Calculated properties

Ag1 Ca8 Zn3 [P422]
functional: DFT (r2SCAN)
average DOS within approximately ±0.4 eV of the Fermi level: 0.778 states/eV per atom

Ag1 As4 Au2 Ba4 Cu1 [Imm2]
functional: optB86b-vdW
average DOS within approximately ±0.4 eV of the Fermi level: 0.163 states/eV per atom

Cu1 Se4 W1 [P2/c]
functional: HISS
average DOS within approximately ±0.4 eV of the Fermi level: 0.303 states/eV per atom

Ag4 Ca1 Mg2 Sr5 [I4/mmm]
functional: PBEsol+SOC
average DOS within approximately ±0.4 eV of the Fermi level: 0.762 states/eV per atom

Cu2O [P43212]
functional: DFT (PBEsol)
average DOS within approximately ±0.4 eV of the Fermi level: 0.071 states/eV per atom
energy difference ΔE with respect to the Pn-3m phase: 150.3 meV atom⁻¹

C6 Mo3 Si2 Ti1 [P3m1], +1.5% uniaxial strain along [0001], other dimensions held
functional: r²SCAN+rVV10
average DOS within approximately ±0.4 eV of the Fermi level: 0.420 states/eV per atom

Zr4CdGa [I422]
functional: hybrid DFT (HSE06)
average DOS within approximately ±0.4 eV of the Fermi level: 0.774 states/eV per atom
highest phonon frequency at q = 0 for the cell used in the calculation: 266.8 cm⁻¹

Hf2TiPt9 [P-3m1], -0.75% biaxial strain in the (0001) plane
functional: DFT-LDA
average DOS within approximately ±0.4 eV of the Fermi level: 0.483 states/eV per atom

As2 Cr1 Hf1 [P-3m1]
functional: optPBE-vdW
average DOS within approximately ±0.4 eV of the Fermi level: 0.501 states/eV per atom
maximum local spin moment: 2.759 μB

Sc6 Si1 Sn2 Te3 [C2/m], at 2 GPa
functional: HSEsol+SOC
average DOS within approximately ±0.4 eV of the Fermi level: 0.178 states/eV per atom

LiCa2Mg3Au6 [Cmmm]
functional: optB88-vdW
average DOS within approximately ±0.4 eV of the Fermi level: 0.346 states/eV per atom

Cr1 Pd2 Pt8 W1 [Fmmm]
functional: DFT (r2SCAN)
average DOS within approximately ±0.4 eV of the Fermi level: 1.025 states/eV per atom
spin polarisation in the vicinity of the Fermi level: 13.79 %
highest phonon frequency at q = 0 for the cell used in the calculation: 216.9 cm⁻¹
maximum local spin moment: 2.903 μB
mixing enthalpy with respect to Pmmm WPt$_4$Pd and Pmmm CrPt$_4$Pd: 0.225 meV atom⁻¹

Ag1 Au1 Ir2 Sn8 [I4/mmm], +6.75% shear strain between [001] and [100]
functional: rMS-RPBEl
average DOS within approximately ±0.4 eV of the Fermi level: 0.416 states/eV per atom

Co2PtNiAlSi [I212121]
functional: hybrid DFT (HSE06)
average DOS within approximately ±0.4 eV of the Fermi level: 0.495 states/eV per atom
mixing enthalpy with respect to P-4m2 Co$_2$PtNiSi$_2$ and P-4m2 Co$_2$PtNiAl$_2$: 135.6 meV atom⁻¹

Pd6Au2Mg3Cd [I4mm], on the lattice of Pd6Au2Zn3Cd
functional: r²SCAN+rVV10
average DOS within approximately ±0.4 eV of the Fermi level: 0.228 states/eV per atom

Cr1 Hf2 N1 [P-3m1]
functional: DFT-LDA
average DOS within approximately ±0.4 eV of the Fermi level: 0.742 states/eV per atom
maximum local spin moment: 1.753 μB